ωB97M-V/SMD//B3LYP-D4 predicts that the second transition state in the aqueous cleavage of the Ge-Ge bond of Ge(OH)F2-GeH3 (a cluster model of germanium) by water (3 further explicit waters, in pure water, associative path; at this point: Ge-Ge breaks) has a Ge–Ge(leaving group) Wiberg bond index of 0.05, an IAO atomic charge at the Ge centre of 1.90 e and an IAO charge q(Ge) of the leaving atom of -0.34 e.